formula  system  functional  remark  result
gaseous RhCp(CO)  -  PW6B95-D3(BJ)//ωB97X-D3(BJ)  -  E_T − E_S 2.7 kJ mol⁻¹
hydrogen-terminated silicon (110) with one Si-H bond per top-layer atom  etch step (*Si)(*SiH)2SiH + CF3(g) → (*Si)(*SiH)2Si• + CHF3(g) (CF3• taking H), simulation cell of 1.25 nm²  RPBE//r2SCAN+rVV10  r2SCAN+rVV10 missed its lab check on barriers; semilocal DFT tends to lower or remove radicals' barriers  activation barrier relative to the adsorbed reactants -0.01 eV; transition state energy E_TS referenced to the free reactants 0.10 eV; E_a,rev (from adsorbed products) 1.24 eV; overall barrier height (greatest energy of any state above any preceding one, desorption steps included) 0.10 eV
gas-phase dissociative ionization e⁻ + LaHEt2 → LaHEt⁺ + C2H5 + 2 e⁻  -  ωB97M-V//ωB97X-D3(BJ)  not checked against measurements  0 K thermochemical limit for the reaction 7.76 eV
fluorinated rutile GeO2(110), with 5.6 terminal F and 5.6 bridging F per nm²  surface O atom (bonded to 3 Ge; 3.7 Å below the surface's top heavy atom; one of 6 alike)  r2SCAN on r2SCAN+rVV10 geometries  -  ground-state QTAIM charge of O -1.28 e; atoms-in-molecules (AIM) charge on O with the core vacancy present and its charge counted -0.79 e